Computed values

| Compound | Symmetry | System | Theory | Remark | Result |
|---|---|---|---|---|---|
| cubic Zn2CdZr | #216 | - | PET-OMAD-S (machine-learned potential) | - | polycrystalline P-wave velocity 3.892 km/s; aggregate shear-wave velocity VS 1.507 km/s; Debye temperature derived from elastic moduli 196.4 K |
| orthorhombic SnGaZn4Sr2Ge2 | #38 | - | HSE06 | - | atomic volume 21.6 Å3/atom |
| rhombohedral Zn3Mg2S2Te3 | #160 | - | LDA | - | electron effective mass m* 0.17 m_e |
| trigonal PbSi3Ge4 | #156 | - | PBEsol | without LO-TO splitting | maximum zone-center phonon frequency (no LO-TO splitting) 440 cm^-1 |
| TiRu2Ge | Fm-3m | - | PBEsol | - | min. optical phonon freq. at Γ (imag. as negative) 209.5 cm^-1 |
| orthorhombic AlGa2Mn3 | #65 | - | PET-OMat-S (machine-learned potential) | - | E_form -0.20 eV per atom |
| tetragonal AlFe2Si | #123 | (100) plane strained biaxially by -3.6% | MACE-MPA-0 (machine-learned potential) | - | atomic volume 10.5 Å3/atom |
| tetragonal Mg5S2Te3 | #119 | - | r²SCAN | - | calculated density 3.280 g/cm3; ⟨dNN⟩ 2.634 Å; lattice constant a 4.397 Å; unit-cell parameter c 29.77 Å; mean bond length between the Mg site and its 4 nearest neighbours 2.663 Å |